First-principles data

GGA-PBEsol gives HfNbSn (space group I4/mmm, tetragonal) (remark: without LO-TO splitting) an ω_max(Γ) of 247 cm-1. MACE-MPA-0 (machine-learned potential) gives SrAuP (space group I-4m2, tetragonal) (remark: without LO-TO splitting) an ω_max(Γ) of 278 cm-1. GGA-PBEsol gives Sc5Ag4Al (space group P4/mmm, tetragonal) (remark: without LO-TO splitting) an ω_max(Γ) of 272 cm-1. PET-MAD-S 1.6+D3(BJ) (machine-learned potential) gives Sr2ZnNBi (space group P21/m, monoclinic) (remark: without LO-TO splitting) an ω_max(Γ) of 622 cm-1. GGA-PBEsol predicts that Cd6SSe4Te (space group C2) (remark: without LO-TO splitting) has an ω_max(Γ) of 258 cm-1. GGA-PBEsol gives Ca2MgWN4 (space group Pmn21, orthorhombic) (remark: without LO-TO splitting) an ω_max(Γ) of 898 cm-1. PET-OMAD-S (machine-learned potential) gives Zr4TiIn5 (space group P4/mmm, tetragonal) (remark: without LO-TO splitting) an ω_max(Γ) of 215 cm-1. PET-OMat-S (machine-learned potential) gives Fe4Rh5Zn (space group P4/mmm, tetragonal) (remark: without LO-TO splitting) an ω_max(Γ) of 247 cm-1. MEAM (force field) gives MnFe2Co8Ni (space group Cmm2) (remark: without LO-TO splitting) an ω_max(Γ) of 285 cm-1. GGA-PBEsol predicts that KNaCu2Te2 (space group P-3m1, trigonal) (remark: without LO-TO splitting) has an ω_max(Γ) of 193 cm-1. EAM (force field) gives Co2NiCu (space group I-4m2, tetragonal) (remark: without LO-TO splitting) an ω_max(Γ) of 310 cm-1. PET-MAD-S 1.6 (machine-learned potential) gives Ta2W2C3Si (space group C2/m, monoclinic) (remark: without LO-TO splitting) an ω_max(Γ) of 669 cm-1.